Calculated properties

[HISS] rock salt scandium monoselenide (Fm-3m, #225), rhenium at the scandium position, 25% Re doping: density of states N(E) averaged over approximately E_F ± 0.4 eV = 0.448 states/eV per atom
[DFT (r2SCAN)] AlNbRh2 (P4/mmm, #123): density of states N(E) averaged over approximately E_F ± 0.2 eV = 0.513 states/eV per atom, mean magnitude of the group velocity on the Fermi surface = 6.019 10⁵ m/s
[DFT (r2SCAN)] CaCu2Pt3 (P6/mmm, #191), neutral calcium self-interstitial, cell size N_atoms = 36: density of states N(E) averaged over approximately E_F ± 0.4 eV = 0.503 states/eV per atom
[hybrid DFT (HSE06)] AcHO2 (P21/m), (100) surface, 4.3 Å film: computed E_g (direct) = 4.326 eV
[MACE-MPA-0 (machine-learned potential)] Ba5O4 (I4/m, #87): B_0 = 35 GPa
[optB88-vdW] N5Nb3V2 (P-6m2, #187), neutral vacancy on the niobium sublattice (site 1 of 2), cell size N_atoms = 40: density of states N(E) averaged over approximately E_F ± 0.4 eV = 0.289 states/eV per atom
[hybrid DFT (HSE06)] MgPdRhSc, thin (110)-oriented layer, ~11 Å thick, outermost Mg replaced by Li: vacuum work function = 3.82 eV
[r2SCAN-L] BaPtSr (P3m1, #156) (remark: doubtful: it includes the strain energy of another functional's geometry): heat of formation = -0.71 eV atom⁻¹
[PET-MAD-S 1.6 (machine-learned potential)] AgPt6W (P4/mmm, #123), neutral vacancy on the tungsten sublattice, 32-atom supercell, elemental reference states: formation enthalpy = 1.38 eV
[DFT (r2SCAN)] AsLa2O2PPd2 (P4mm, #99): density of states N(E) averaged over approximately E_F ± 0.4 eV = 0.375 states/eV per atom
[vdW-DF3-opt2] Al2As2GaP (Immm, #71), (100) face, film thickness 3.6 Å: computed E_g (direct) = 0.505 eV
[r2SCAN+rVV10] NaCdVO4 (Cmcm), P substituting for O (2-fold site), 1 in 16 (remark: doubtful: the result may have an error that comes from the set-up or the analysis): max. atomic spin moment m_s = 0.463 μ_B
[hybrid DFT (HSE06)] Ge3Ti4W (I4/mcm, #140), (101) face, film thickness 4.5 Å (remark: doubtful: it includes the strain energy of another functional's geometry): specific surface energy = 2.00 J/m2
[PET-OMAD-S (machine-learned potential)] Cd6Se5Te (P31m, #157): B_0 = 49 GPa
[HISS] C5Hf4Zr (I4/m, #87): computed band gap = 0.00 eV
[DFT (r2SCAN)] BaSr4Zn (P4/mmm, #123): unit-cell parameter a = 4.075 Å, cell parameter along the c axis = 17.37 Å, ρ_calc = 3.184 g cm⁻³, mean nearest-neighbour (NN) spacing = 3.747 Å, min. internuclear distance = 3.418 Å
[PET-OMat-S (machine-learned potential)] AlTi2Zn (P4/mmm, #123): B_0 = 106 GPa
[sX-LDA] InSiTe3, sheet: IP = 5.74 eV
[DFT (PBEsol)] As3FePSi4 (P1, #1): volume per atom = 17.1 Å^3/atom
[HSE06+D3(BJ)] S2Se2SnZr (Pmn21, #31), free-standing 2D crystal, 2-layer: IP = 6.69 eV
[HSE12s] NbMo3 (Fm-3m): density of states N(E) averaged over approximately E_F ± 0.2 eV = 0.451 states/eV per atom, mean magnitude of the group velocity on the Fermi surface = 8.022 10⁵ m/s
[DFT (r2SCAN)] V15W (Cmmm, #65), neutral vacancy on the vanadium sublattice (site 4 of 7), cell size N_atoms = 32: mean outward relaxation of the nearest neighbours around the defect = -0.134 Å, greatest distance moved by any host atom = 0.180 Å
[r2SCAN+rVV10] CuCo2As2O8 (P-1): max. atomic spin moment m_s = 2.633 μ_B
[DFT (r2SCAN)] La4Mg3 (P2/m, #10), neutral lanthanum-on-magnesium antisite, 28-atom cell, Mg-rich growth conditions (remark: doubtful: it includes the strain energy of another functional's geometry): formation enthalpy = 0.52 eV
[SevenNet-l3i5 (machine-learned potential)] TaV2W3 (P4/mmm): volume per atom = 15.5 Å^3/atom
[AM05] D03 triiron silicide: density of states N(E) averaged over approximately E_F ± 0.4 eV = 0.917 states/eV per atom, degree of spin polarisation around E_F = 13.49 %, max. atomic spin moment m_s = 2.428 μ_B [measured: ordered moment = 2.2 μB (D0_3 (AlFe3 type), for Fe, 0 K, C site)]
[PET-MAD-S 1.6 (machine-learned potential)] Ba2CaS4Sr (P2/m, #10): volume per atom = 29.1 Å^3/atom
[DFT (PBEsol)] LaPd6Si4 (P-6m2), Al substituting for Si (9-fold site), 1 in 12: density of states N(E) averaged over approximately E_F ± 0.4 eV = 0.427 states/eV per atom
[r2SCAN+rVV10] L21 Au2HfIn: density of states N(E) averaged over approximately E_F ± 0.4 eV = 0.295 states/eV per atom
[DFT (r2SCAN)] chalcopyrite AgInSe2 (I-42d), Re substituting for Ag, 1 in 10 (remark: doubtful): total magnetic moment per cell = 0.250 μ_B, max. atomic spin moment m_s = 0.115 μ_B
[hybrid DFT (HSE06)] HgO2Zn (R-3m, #166): unit-cell parameter a = 3.240 Å, cell parameter along the c axis = 18.04 Å, ρ_calc = 9.051 g cm⁻³, mean nearest-neighbour (NN) spacing = 2.010 Å, average distance from Zn to its 6 nearest neighbors = 2.140 Å
[DFT (r2SCAN)] AgPt2Sc (I4/mmm, #139), zirconium at the scandium position, on 1 of 8 sublattice sites: substitution energy E_sub = 0.11 eV